At the HSE06 hybrid DFT level, a fluorine-on-oxygen substitution in hexagonal La2O3 (charge 0, spin 1/2, on the O site with 6 La at a mean 2.73 Å, about C3v symmetry, nucleus: La with 7 O at 2.31 to 2.76 Å, 3.97 Å from the atom with the most spin, mean of 3 alike) (remark: hardly checked against measurements for such a metal; this charge is never the stable one; the defect's images may have set the spin's place; the orbital term is left out, and may be large; the isotropic part lacks core polarization) shows an isotropic part of the ¹³⁹La hyperfine tensor of 14.4 MHz and an anisotropic ¹³⁹La hyperfine coupling constant b (A∥ = a + 2b) of 0.30 MHz.